According to HSE06 ΔSCF on r2SCAN geometries, an O atom (neighbours Ga at 1.84 Å (which has 4 O), Ga at 1.89 Å (4 O), Zn at 1.96 Å (4 O)) in amorphous 1:4:1 indium-gallium-zinc oxide (defect-free quenched configuration #7) (remark: not checked against measurements; a learned potential made the glass) has a core-level O 1s binding-energy shift (relative to its element's mean in the defect-free film) of 0.16 eV.

At the optB88-vdW on rev-vdW-DF2 geometries level, an ordered monolayer of the phosphonic acid C2H7O3P (R-PO(OH)2 → RPO3H* + H*, R = ethyl, H* on a surface anion) on uncoated rutile-phase TiO2(110) (Γ = 3.49 molecules nm⁻², 2/cell) (remark: this kind of calculation missed its lab check; sensitive to the slab's thickness; such changes were mostly too negative; protons moved, so the layer isn't quite the equation's product) shows a change in work function on coating (the step in the vacuum level, with no band bending) of -1.63 eV.

At the r2SCAN ΔSCF level, the O atom (of those within 4 Å) whose 1s level changes most at an O vacancy holding one H (charge -1; with two electrons trapped on metals) in low-density a-InGaZnO4 (ρ = 5.53 g/cm³) (remark: not checked against measurements; a learned potential made the glass; without the cell's charged background, about 0.2 eV higher per unit of positive charge; some sites may ionize in a larger cell; some sites aren't minima in HSE06; some sites include a lasting rearrangement of the glass; most sites are probably less stable than at charge +1) shows a core-level O 1s binding-energy shift (relative to its element's mean in the defect-free film, mean over 29 sites) of -0.30 eV, a core-level O 1s binding-energy shift (relative to its element's mean in the defect-free film, lowest of 29 sites) of -1.27 eV, a core-level O 1s binding-energy shift (relative to its element's mean in the defect-free film, highest of 29 sites) of 0.91 eV and a core-level O 1s binding-energy shift (relative to its element's mean in the defect-free film, mean over the 3 sites where it's bonded to 2 In and 2 Zn) of -0.53 eV.

According to ωB97M-V//r2SCAN+rVV10, SiMe3(NMe2) adsorbed on Ge(100)-(2×1), with one SH and one H on each dimer, and every SH on the same side of the row (coverage 0.78 per nm², reacted: SiC5H16N (with H from the surface, unbound)) (remark: not checked against measurements; other products may be lower) has a reactive adsorption energy from the gas (negative if exothermic) of -0.72 eV.

At the binary-encounter-Bethe (BEB) theory on G0W0 levels//ωB97X-D3(BJ) level, gaseous CoF(CO) (name: carbonylfluorocobalt) (remark: not checked against measurements) shows a total electron-impact ionization cross section at 70 eV of 7.74 Å², a total electron-impact ionization cross section at 100 eV of 8.18 Å², a total electron-impact ionization cross section at 200 eV of 7.54 Å², a total electron-impact ionization cross section at 500 eV of 5.11 Å² and a total electron-impact ionization cross section at 1000 eV of 3.31 Å².

According to RPBE on r2SCAN geometries, a Ru substitutional on Rh in RhSi (Pnma, #62) (chemical-potential range limited by precipitation of the pure elements or by vacancies forming spontaneously, without other compounds as competing phases) (remark: not checked against measurements) has a solution energy (Rh-rich, Ru from bulk Ru) of 0.49 eV and a solution energy (Si-rich, Ru from bulk Ru) of -1.09 eV.

At the TASK on r2SCAN geometries level, cubic SrTiO3 (Pm-3m) with Si on 3.7% of the Ti sites (6.2×10²⁰ cm⁻³) (periodic array of neutral dopants, at the undoped r2SCAN lattice, no spin-orbit coupling) (remark: not checked against measurements) shows a band velocity relative to the undoped band's (corrected for the array's band folding, conduction band, at the level that one electron per dopant would reach) of 1, a spectral weight kept by the unfolded band (conduction band, at the level that one electron per dopant would reach) of 86 %, a share of the band on Si (conduction band, at the level that one electron per dopant would reach) of 0.0 % and a share of the band on the replaced atom before doping (conduction band, at the level that one electron per dopant would reach) of 3.6 %.

At the G0W0@ωB97X-D3(BJ)//ωB97X-D3(BJ) level, gaseous HfCpH (name: (cyclopentadienyl)hydridohafnium) (remark: not checked against measurements; a ground state's spin is unsure; spin-contaminated; a structure keeps a stray imaginary mode) shows a binding energy of occupied level 1 (counted from the highest, with levels of like energy grouped) of 6.3 eV, a binding energy of occupied level 2 (counted from the highest, with levels of like energy grouped) of 9.5 eV, a binding energy of occupied level 3 (counted from the highest, with levels of like energy grouped) of 9.8 eV, a binding energy of occupied level 4 (counted from the highest, with levels of like energy grouped) of 13.6 eV, a binding energy of occupied level 5 (counted from the highest, with levels of like energy grouped) of 13.9 eV and a binding energy of occupied level 6 (counted from the highest, with levels of like energy grouped) of 14.2 eV.